First-principles data

Formula, Space group, Case, Theory, Remark, Result
Al₄AuPdY₂, No. 38, "Y_Pd⁰ center, 32-atom supercell", r²SCAN, -, average outward displacement of the defect's nearest neighbors 0.185 Å; maximum change in position of a host atom 0.372 Å
Sc6Al2O, Fm-3m, "S substituting for O, 1 in 4", r²SCAN, -, density of states within about 0.4 eV of the Fermi energy 0.952 states/eV per atom
ZnAu₂MgBa(1 0 0) surface, No. 119, 8.7 Å slab, r²SCAN, doubtful, density of states within about 0.2 eV of the Fermi energy 0.529 states/eV per atom
GaCo₂Sc₃, No. 123, "Sc_Ga⁰ center, 24-atom supercell", GGA-PBEsol, -, density of states within about 0.4 eV of the Fermi energy 0.758 states/eV per atom; spin polarization ratio near the Fermi energy 7.91 %; maximum spin magnetic moment on a single atom 0.500 μB
ordered AgIn₀.₅Al₀.₅Te₂, No. 82, "Ga_In center, substitution level 1/5", LC-ωPBE, -, theoretical maximum bandgap in the neighbourhood of the Fermi energy 6.452 eV; theoretical highest occupied to lowest unoccupied eigenvalue gap 6.452 eV
AlNi₈Zr₃, No. 8, -, r²SCAN, -, cell length a 8.361 Å; length of lattice vector b 4.827 Å; length of lattice vector c 8.371 Å
La₃PSe₂, No. 71, -, HSE, doubtful: it includes the strain energy of another functional's geometry, E_f -2.13 eV/atom
BeNa₂S₂, No. 15, "P_S center, substitution level 1/12", mBJ, -, theoretical maximum bandgap in the neighbourhood of the Fermi energy 2.613 eV; theoretical highest occupied to lowest unoccupied eigenvalue gap 2.472 eV
δ-SnAu, No. 194, "As_Au center, substitution level 1/16", r²SCAN, -, cell length a 4.367 Å; length of lattice vector c 5.611 Å; mean dopant–neighbour distance over the 8 closest atoms 2.899 Å; relative change in volume per atom 0.707 %
Pd₈Pt₂Rh(0 0 1) surface, No. 12, 17.7 Å slab, PET-OMat-S (machine-learned potential), -, surface energy 1.78 J/m^2
NbS2, R-3m, -, rev-vdW-DF2, -, average volume per atom 19.6 Å^3/atom
Zn₃LaSi, No. 107, -, HSE, -, theoretical E_g 0.00 eV
Cu₃NiO₆, No. 65, "N_O center (4-fold site), substitution level 1/18", PBEsol+DMFT, doubtful: the cell's symmetry or starting geometry may have kept it from a lower structure, largest persistent d-electron local moment in the paramagnet 0.537 μB; largest instantaneous d-shell magnetic moment 1.336 μB
Zr3C2Si, P63/mmc, "neutral C vacancy, 36-atom cell", r²SCAN, -, average outward displacement of the defect's nearest neighbors 0.110 Å; maximum change in position of a host atom 0.372 Å
CoFe₂B₂(1 0 1) surface, No. 127, 3.8 Å slab, r²SCAN, doubtful, surface energy 2.93 J/m^2
CuFeSb, P4/nmm, "(100) surface, 3.8 Å film", r²SCAN, -, density of states within about 0.2 eV of the Fermi energy 0.512 states/eV per atom; spin polarization ratio near the Fermi energy -22.03 %; maximum spin magnetic moment on a single atom 3.074 μB
Al₂CuAu₇(1 0 0) surface, No. 139, 6.2 Å slab, HSE, -, theoretical E_g 0.00 eV
AlZnLa, No. 129, "In_Al center, substitution level 1/8", HSE, -, density of states within about 0.4 eV of the Fermi energy 0.631 states/eV per atom
Al₅Rh₄Ir, No. 123, "V_Rh⁰ center (site 1 of 2), vs. pure elements, 40 atoms/cell", r²SCAN+SOC, -, energy of formation 2.32 eV
Al₃ZnSc₃Ge₂(101̄0) surface, No. 189, 5.9 Å slab, HISS, -, theoretical E_g 0.00 eV
Mn2Ni4Zn3, C2/m, "(001) surface, 22.1 Å film", HSE, doubtful: it includes the strain energy of another functional's geometry, surface energy 1.47 J/m^2
SnGe₅S₄Se₈, -, nanosheet, r²SCAN+D3(BJ), -, ionization potential 5.99 eV
Sn2Ge7C3, Cm, "neutral Ge vacancy (site 2 of 7), 48-atom cell, from the pure elements", GGA-PBEsol, doubtful: it relaxed to a cell whose proportions differ from the given one's by over 8%, energy of formation 1.70 eV
Sc4BBr3Cl2, P-1, "I substituting for Br (site 1 of 2), 1 in 9", HSE, doubtful: it includes the strain energy of another functional's geometry, energy of substitution 0.77 eV